Computed values

Sb₂S₂Se (No. 160) by r2SCAN+D3(BJ) => C13 19.02 GPa, C33 39.10 GPa, C44 18.21 GPa, Hill-averaged Poisson ratio 0.244
Ba₂BiSb₃Se₈ (No. 8) by rev-vdW-DF2 => atomic volume 31 Å3/atom
In₆N₂P₃Sb (No. 6), +1% biaxial strain in the (010) plane, other dimensions held by hybrid DFT (HSE06) => mean density of states in a window of roughly ±0.4 eV centred on EF 0.068 states/eV per atom
iron cobalt germanide FeCo₆Ge (No. 187) by DFT (r2SCAN) => magnetization M 1.6 Bohr magnetons per atom
HfO (I41md) by MS2 => mean density of states in a window of roughly ±0.2 eV centred on EF 0.195 states/eV per atom, Fermi velocity averaged over the Fermi surface 2.180 10⁵ m/s
Zr4Pt2NiPd (P1) by PET-OMat-S (machine-learned potential) => atomic volume 19 Å3/atom
ScBi₃Sb₂S₉ (No. 156) by r2SCAN+D3(BJ) => computed min. direct gap 0.678 eV
Cd₂InSbO₆ (No. 146) by MACE-MPA-0 (machine-learned potential) => lowest zone-center optical phonon frequency (negative if imaginary) 91.06 cm-1
Hg₃ZnS₂Te₂ (No. 156) by SevenNet-0 (machine-learned potential) => C44 8.46 GPa, Hill-averaged Poisson ratio 0.389, polycrystalline P-wave velocity 2.785 km/s, shear sound speed (polycrystalline) 1.188 km/s, Debye characteristic temperature from elastic data 128.5 K
Ti3VS3Se5 (P3m1), +1.5% uniaxial strain along [1-100] by rev-vdW-DF2 => average transverse strain -0.388 %
HgMgSeTe (P-4m2) by DFT (PBEsol) => formation energy from the elements -0.6 eV per atom
titanium vanadium ruthenium silicide Ti₃VRu₂Si₄ (No. 38), +3% uniaxial strain along [010], other dimensions held by DFT (r2SCAN) => mean density of states in a window of roughly ±0.2 eV centred on EF 0.574 states/eV per atom, spin polarisation near the Fermi level -9.22 %, largest local spin magnetic moment μ_spin 1.413 μ_B, E(ε) − E(0) 14.30 meV per atom, tension-positive uniaxial stress 10.39 GPa